Task: estimate the transition-state theory on optB88-vdW//r²SCAN+rVV10 result for the reaction MeSH → CH3S* + H* (by C-H scission; MeSH = methanethiol) on clean Cu(111) (0.88 nm² supercell, gas pressure 10 Pa) (remark: r2SCAN+rVV10 missed its lab check on sticking probabilities; assumes that the H is carried off; with estimated vibrations).
Answer: log10 of the net rate per site in s⁻¹, ignoring competing reactions (150 °C) -8.7, log10 of the net rate per site in s⁻¹, ignoring competing reactions (250 °C) -6.8, log10 of the net rate per site in s⁻¹, ignoring competing reactions (350 °C) -5.4 and log10 of the net rate per site in s⁻¹, ignoring competing reactions (450 °C) -4.4

Q: What does transition-state theory on optB88-vdW//r²SCAN+rVV10 give for the reaction HfCl4 → HfCl3* + Cl* at a full inhibitor layer of hexanethiol (bound by HexSH → C6H13S* + ½ H2; 6.1 per nm²) on bare W(110) (1.48 nm² cell, gas at 10 Pa) (remark: not checked against measurements; a higher saddle may lie on the way; from a constrained structure, not a true saddle; the inhibitors move aside, over an unknown barrier; the product can fall back, so it assumes a further step that takes 1 s; the top may be a constrained point on the way into the layer; with estimated vibrations)?
A: The log10 of the net rate per site in s⁻¹, ignoring competing reactions (150 °C) is -32.0, the log10 of the net rate per site in s⁻¹, ignoring competing reactions (250 °C) is -28.5 and the log10 of the net rate per site in s⁻¹, ignoring competing reactions (350 °C) is -26.2.

Task: estimate the transition-state theory on rev-vdW-DF2//r²SCAN+rVV10 result for the reaction Mo(CO)6 → Mo(CO)5* + CO at a full inhibitor layer of butyltrihydroxysilane (bound by Si(nBu)(OH)3 + OH* → SiC4H11O3* + H2O; 3.6 per nm²), less one molecule per cell, on amorphous Al₂O₃ surface bearing 7.2 OH groups per nm² (1.11 nm² supercell, gas pressure 10 Pa) (remark: not checked against measurements; one patch of a glass that a learned potential made; the slab has a lower form; with estimated vibrations).
Answer: log10 of the net rate per site in s⁻¹, ignoring competing reactions (150 °C) -23.2, log10 of the net rate per site in s⁻¹, ignoring competing reactions (250 °C) -18.7 and log10 of the net rate per site in s⁻¹, ignoring competing reactions (350 °C) -15.7

Task: estimate the transition-state theory on ωB97M-V//r²SCAN+rVV10 result for the reaction OH* + BuCCH → C6H9* + H2O (BuCCH = 1-hexyne) on methyl-functionalized amorphous SiO₂ (model of SiOCH) with 2.8 Si-CH₃/nm² and 1.4 OH/nm² (1.45 nm² supercell, gas pressure 10 Pa) (remark: r2SCAN+rVV10 missed its lab check on sticking probabilities; one patch of a glass that a learned potential made; the slab may have a lower form; with estimated vibrations).
Answer: log10 of the net rate per site in s⁻¹, ignoring competing reactions (150 °C) -21.7, log10 of the net rate per site in s⁻¹, ignoring competing reactions (250 °C) -17.8, log10 of the net rate per site in s⁻¹, ignoring competing reactions (350 °C) -15.1 and log10 of the net rate per site in s⁻¹, ignoring competing reactions (450 °C) -13.1

Task: estimate the transition-state theory on r²SCAN+rVV10 result for the reaction [C5H9O2]* + Hf(NMe2)4 → NMe2* + [C5H9O2]Hf(NMe2)3* (Hf(NMe2)4 = tetrakis(dimethylamido)hafnium) at a full inhibitor layer of pivalic acid (bound by tBuCOOH → C5H9O2* + ½ H2; 3.8 per nm²) on clean Ru(0001) (1.57 nm² supercell, gas pressure 10 Pa) (remark: not checked against measurements; a chelated product may be lower; a product has no bond to the surface, and might desorb; with estimated vibrations).
Answer: log10 of the net rate per site in s⁻¹, ignoring competing reactions (150 °C) -23.5, log10 of the net rate per site in s⁻¹, ignoring competing reactions (250 °C) -20.3 and log10 of the net rate per site in s⁻¹, ignoring competing reactions (350 °C) -18.1

Q: What does transition-state theory on HSE06-D3(BJ)//r²SCAN+rVV10 give for the reaction Si(nPr)(OMe)3 → Si(nPr)(OMe)2* + OMe* (opening one of the surface's Si-Si bonds; Si(nPr)(OMe)3 = trimethoxy(propyl)silane) on H-capped silicon (100)-(2×1) surface, one H on each atom of the dimers (1.18 nm² supercell, gas pressure 10 Pa) (remark: r2SCAN+rVV10 missed its lab check on sticking probabilities; the product can fall back, so it assumes a further step that takes 1 s; with estimated vibrations)?
A: The log10 of the net rate per site in s⁻¹, ignoring competing reactions (150 °C) is -18.9, the log10 of the net rate per site in s⁻¹, ignoring competing reactions (250 °C) is -17.3, the log10 of the net rate per site in s⁻¹, ignoring competing reactions (350 °C) is -17.3 and the log10 of the net rate per site in s⁻¹, ignoring competing reactions (450 °C) is -17.3.

Task: estimate the transition-state theory on rev-vdW-DF2//r²SCAN+rVV10 result for the reaction Ru(chd)(CO)3 → Ru(chd)(CO)2* + CO (Ru(chd)(CO)3 = tricarbonyl(1,3-cyclohexadiene)ruthenium) at a full inhibitor layer of acetylacetone (enol) (bound by Hacac + NH2* → C5H7O2* + NH3; 3.4 per nm²), less one molecule per cell, on amorphous Si₃N₄ with surface densities of 4.3 NH₂ and 4.3 NH per nm² (1.16 nm² supercell, gas pressure 10 Pa) (remark: not checked against measurements; a lower path may exist; from a constrained structure, not a true saddle; its edge-sharing tetrahedra may be unusually reactive; one patch of a glass that a learned potential made; the slab has a lower form; with estimated vibrations).
Answer: log10 of the net rate per site in s⁻¹, ignoring competing reactions (150 °C) -22.7, log10 of the net rate per site in s⁻¹, ignoring competing reactions (250 °C) -18.5 and log10 of the net rate per site in s⁻¹, ignoring competing reactions (350 °C) -15.7

Task: estimate the transition-state theory on rev-vdW-DF2//r²SCAN+rVV10 result for the reaction [C5H7O2]* + HfCl4 → Cl* + [C5H7O2]HfCl3* at a full inhibitor layer of acetylacetone (enol) (bound by Hacac → C5H7O2* + ½ H2; 2.7 per nm²), less one molecule per cell, on clean Co(0001) (1.47 nm² supercell, gas pressure 10 Pa) (remark: not checked against measurements; a higher saddle may lie on the way; from a constrained structure, not a true saddle; the product can fall back, so it assumes a further step that takes 1 s; with estimated vibrations).
Answer: log10 of the net rate per site in s⁻¹, ignoring competing reactions (150 °C) -1.2, log10 of the net rate per site in s⁻¹, ignoring competing reactions (250 °C) -0.8 and log10 of the net rate per site in s⁻¹, ignoring competing reactions (350 °C) -0.5